Computed values

- Ag2AuVS4 [I-42m], (100) surface, 5.5 Å film: PBEsol electron affinity 4.97 eV